{"formula": "monoclinic cobalt(III) phosphate", "sg": "Pc, no. 7", "xc": "r²SCAN+U", "mean Co Bader volume [Å³]": 10.0, "mean P Bader volume [Å³]": 2.8, "mean O Bader volume [Å³]": 18.1}
{"formula": "tetragonal Ba2Ag4Bi3Sb", "sg": "P-4m2, no. 115", "xc": "r²SCAN+rVV10", "mean Ba Bader volume [Å³]": 28.8, "mean Ag Bader volume [Å³]": 23.6, "mean Bi Bader volume [Å³]": 33.1, "mean Sb Bader volume [Å³]": 31.8}
{"formula": "monoclinic Ca2CrN2", "sg": "C2/m, no. 12", "xc": "r2SCAN meta-GGA", "NN Cr–N separation [Å]": 1.76, "NN Ca–N separation [Å]": 2.37}
{"formula": "tetragonal CoNi2Pt9", "sg": "P4/mmm, no. 123", "xc": "r2SCAN meta-GGA", "bulk resistivity times mean free path along the axis where the product is largest [×10⁻¹⁶ Ω m²]": 7.92, "charge-current spin polarization P_j [%]": 16}
{"formula": "monoclinic CrHfSe4", "sg": "C2/m, no. 12", "xc": "r²SCAN+rVV10", "saturation magnetisation μ_0M_s [T]": 0.20, "spin polarization ratio at the Fermi level [%]": 52}
{"formula": "monoclinic CuCoOS", "sg": "P21/m, no. 11", "xc": "r2SCAN meta-GGA", "absolute value of eQV_zz/h at the cobalt nucleus [MHz]": 79.7, "Co NQR frequency ν_NQR (highest line) [MHz]": 17.0, "EFG tensor eigenvalue V_zz for O [×10²¹ V/m²]": -4.03, "O-site field-gradient asymmetry parameter": 0.80, "absolute value of eQV_zz/h at the oxygen nucleus [MHz]": 2.50, "O NQR frequency ν_NQR (highest line) [MHz]": 0.683}
{"formula": "triclinic C22H16N2", "sg": "P-1, no. 2", "xc": "r²SCAN+rVV10", "G [GPa]": 5.8, "Young's modulus of elasticity [GPa]": 15.3, "Poisson's ratio": 0.32, "mass density [g/cm3]": 1.30, "bulk modulus of elasticity [GPa]": 10.5, "universal anisotropy": 21}
{"formula": "orthorhombic MoCo2B4", "sg": "Immm, no. 71", "xc": "r2SCAN meta-GGA", "remark": "metallic, and in good metals electrons carry most of the heat", "carrier thermal conductivity at 300 K according to the Wiedemann–Franz law [W/m-K]": 65, "K/G": 1.63, "compressional wave velocity [km s⁻¹]": 8.83, "transverse acoustic velocity [km s⁻¹]": 5.13, "mean sound speed [km s⁻¹]": 5.69, "Debye temperature [K]": 844, "minimum phonon thermal conductivity [W/m-K]": 2.6}
{"formula": "orthorhombic ordered HfTa0.5Nb0.5Ge", "sg": "Immm, no. 71", "xc": "r2SCAN meta-GGA", "EFG tensor eigenvalue V_zz for Hf [×10²¹ V/m²]": -18.2, "Hf-site field-gradient asymmetry parameter": 0.01, "absolute value of eQV_zz/h at the hafnium nucleus [MHz]": 1487, "Hf NQR frequency ν_NQR (highest line) [MHz]": 319, "EFG tensor eigenvalue V_zz for Ta [×10²¹ V/m²]": -11.0, "Ta-site field-gradient asymmetry parameter": 0.45}
{"formula": "AcNpO4", "sg": "C2/c", "xc": "r²SCAN+U", "saturation magnetisation μ_0M_s [T]": 0.25}
{"formula": "tetragonal ordered AuIn0.5Ga0.5Se2", "sg": "I-4, no. 82", "xc": "r²SCAN+rVV10", "mean Bader effective charge Q_B of Au [e]": 0.04, "mean Bader effective charge Q_B of In [e]": 1.12, "mean Bader effective charge Q_B of Ga [e]": 1.05, "mean Bader effective charge Q_B of Se [e]": -0.56}
{"formula": "trigonal U2PH2S", "sg": "P-3m1, no. 164", "xc": "r2SCAN meta-GGA", "DOS(E_F) (with SOC) [per eV per atom]": 0.28}
{"formula": "Hf4FePd", "sg": "P4/mcc", "xc": "r2SCAN meta-GGA", "NN Hf–Fe separation [Å]": 2.65, "closest Pd–Pd contact distance [Å]": 2.77}
{"formula": "monoclinic C7H13NO4", "sg": "Pc, no. 7", "xc": "r²SCAN+rVV10", "mean Bader effective charge Q_B of C [e]": 0.62, "mean Bader effective charge Q_B of H [e]": 0.13, "mean Bader effective charge Q_B of O [e]": -1.18, "mean Bader effective charge Q_B of N [e]": -1.32}
{"formula": "orthorhombic La2CoPd", "sg": "Amm2, no. 38", "xc": "r2SCAN meta-GGA", "number of 5d electrons per lanthanum atom in filled states": 2.3, "occupied La 5d band centre relative to E_F [eV]": -1.82, "number of 4f electrons per lanthanum atom in filled states": 0.2, "occupied La 4f band centre relative to E_F [eV]": -1.57, "number of 4d electrons per palladium atom in filled states": 9.2, "occupied Pd 4d band centre relative to E_F [eV]": -3.41}
{"formula": "K3AuSe13", "sg": "P2/c", "xc": "r²SCAN+rVV10", "conduction-band effective mass [m0]": 0.64}
{"formula": "triclinic TlC4O2F2", "sg": "P-1, no. 2", "xc": "r2SCAN meta-GGA", "bulk modulus B [GPa]": 21}
{"formula": "orthorhombic Ag5Sn3", "sg": "Cmcm, no. 63", "xc": "r2SCAN meta-GGA", "ε_1 at 633 nm": -18, "absorptive part ε_2 of the complex permittivity for 633 nm light": 22}
{"formula": "Er3Ir3Ga8", "sg": "Immm", "xc": "r2SCAN meta-GGA", "G [GPa]": 59.6, "Young's modulus of elasticity [GPa]": 152, "Poisson's ratio": 0.28, "mass density [g/cm3]": 11, "bulk modulus of elasticity [GPa]": 113, "universal anisotropy": 0.20}
{"formula": "monoclinic La8In3", "sg": "C2/m, no. 12", "xc": "r2SCAN meta-GGA", "mean La Bader volume [Å³]": 30.2, "mean In Bader volume [Å³]": 38.9}
{"formula": "BiTi4S8", "sg": "C2", "xc": "r2SCAN meta-GGA", "mean Bader effective charge Q_B of Bi [e]": 1.51, "mean Bader effective charge Q_B of Ti [e]": 1.75, "mean Bader effective charge Q_B of S [e]": -1.06}
{"formula": "Na2PaNp2Se6", "sg": "C2/m", "xc": "HSE06 hybrid DFT", "calculated minimum direct band gap [eV]": 2.05}
{"formula": "rhombohedral Lu2SnAt2", "sg": "R-3m, no. 166", "xc": "r²SCAN+rVV10", "conduction-band effective mass [m0]": 0.34}
{"formula": "orthorhombic YGa4Al", "sg": "Pmma, no. 51", "xc": "r2SCAN meta-GGA", "Y 4d PDOS at E_F (states/eV/Y atom)": 0.45, "Ga 4s PDOS at E_F (states/eV/Ga atom)": 0.072, "Ga 4p PDOS at E_F (states/eV/Ga atom)": 0.22, "Al 3p PDOS at E_F (states/eV/Al atom)": 0.16}